DFT results

When the (010) facet of NiCoRu (space group P21/m) (6.4 Å film) is calculated with vdW-DF, the magnetic moment is 0.64 μB/atom.